Computed values

Au3Cu5 (Cmmm)
functional: r2SCAN
a: 7.475 Å
b lattice parameter: 7.721 Å
c: 3.833 Å
volumetric mass density: 13.64 g/cc
nearest-neighbor distance averaged over all atoms: 2.638 Å
smallest first-neighbour distance of gold: 2.609 Å

Nb5Si (Cmmm, no. 65)
functional: PBEsol
cell volume per atom: 16.8 Å^3/atom

InPt2Zn (Pmm2, no. 25), ε_biax = +0.5% in the (010) plane
functional: r2SCAN
remark: without LO-TO splitting
top zone-centre optical mode: 192 cm⁻¹

CdSnS2 (C2/m)
functional: PBEsol
lowest zone-center optical phonon frequency (negative if imaginary): 68.03 cm⁻¹